aqueous [Sn(C6H6O7)(OH)2(H2O)2], octahedral, singlet, ligand bound by 1 alcohol O and 1 carboxyl O, protonated at carboxyl O ×2; ligand, in any protonation state: citrate
functional: ωB97M-V/SMD//B3LYP-D4 with 12 explicit outer waters
sum of IAO charges on the outer-shell water molecules: 0.29 e